Calculated properties

compound  space group  case  functional  remark  result
Ge1 Ni1 Pt1 Si1  #11  -  PET-OMat-S (machine-learned potential)  without LO-TO splitting  top zone-centre optical mode 347 cm-1
Zn  -  (10-10) film, about 11 Å thick  MS2  -  work function 4.40 eV